First-principles data

At the vdW-DF-cx level, TiSn₃S₈ (Pm) (remark: doubtful) shows a N(E) within ~0.4 eV of EF of 0.128 states/eV per atom.
According to PBEsol, CuAl₂O₂S₂ (Imma) (uniaxially strained by +1.5% along [010]) has a N(E) within ~0.4 eV of EF of 0.259 states/eV per atom, an elastic strain energy of 0.881 meV per atom and a uniaxial stress (tension positive) of 1.631 GPa.
At the LDA level, GaB₅N₄P₂ (P3m1) shows a N(E) within ~0.4 eV of EF of 0.144 states/eV per atom.
At the PBE level, HfTi₂VO₈ (P2) (uniaxially strained by -1% along [010]) (remark: doubtful) shows a N(E) within ~0.4 eV of EF of 0.259 states/eV per atom and a spin polarisation in the vicinity of the Fermi level of 92.82 %.
According to PBE, Nb₇Co₆ (R3̄m) has a N(E) within ~0.4 eV of EF of 1.118 states/eV per atom.
According to WC, beta-BiPd (+1.6% (100) biaxial strain) has a N(E) within ~0.4 eV of EF of 0.445 states/eV per atom.
At the PBE level, NiAs-type TiS shows a N(E) within ~0.4 eV of EF of 0.565 states/eV per atom.
At the GFN1-xTB (tight binding) level, NbW3S2Se6 (Cm) (-0.8% biaxial strain in the (001) plane) (remark: doubtful: the average over energy may be far from the value at the Fermi level itself, and can even change the other way) shows a N(E) within ~0.4 eV of EF of 0.311 states/eV per atom.
According to PBEsol, NbHf₃O₈ (C222) (uniaxial [100] strain of +2.4%, laterally clamped) has a N(E) within ~0.4 eV of EF of 0.333 states/eV per atom, an elastic strain energy of 6.175 meV per atom and a uniaxial stress (tension positive) of 6.422 GPa.
When Fe (γ (fcc), Fm-3m) is measured, the ordered moment is 0.7 μB (for Fe, approximate, metastable γ-Fe at low temperature). At the LDA level, Fe (I4/mmm) shows a N(E) within ~0.4 eV of EF of 1.409 states/eV per atom and a highest spin magnetic moment among all atomic sites of 1.337 μB.
According to PBEsol, Pb3HfNb2O9 (Cmmm) (-1.2% biaxial strain in the (001) plane) has a N(E) within ~0.4 eV of EF of 0.306 states/eV per atom and a ⟨σ∥⟩ (tension positive) of -5.063 GPa.
According to PW91, Pt₃Au₂CuSn₆ (P3̄m1) has a N(E) within ~0.4 eV of EF of 0.437 states/eV per atom.
According to PBE, VCoSi (Amm2) (+3% (001) biaxial strain) has a N(E) within ~0.4 eV of EF of 1.015 states/eV per atom.
At the PBE level, Ta₂NbTiN₄ (P3m1) shows a N(E) within ~0.4 eV of EF of 0.307 states/eV per atom.
At the LDA level, Sn6C5Ge (P3m1) (remark: doubtful: the average over energy may be far from the value at the Fermi level itself, and can even change the other way) shows a N(E) within ~0.4 eV of EF of 0.186 states/eV per atom.
According to PBEsol, W₂Mo₅CrN₈ (Pm) (uniaxially strained by -3% along [010]) has a N(E) within ~0.4 eV of EF of 0.429 states/eV per atom, an elastic strain energy of 16.52 meV per atom and a uniaxial stress (tension positive) of -18.80 GPa.